Calculated properties

CaGaAlTe4 (I222) / HSE06@PBE (remark: doubtful) / computed electronic band gap: 1.13 eV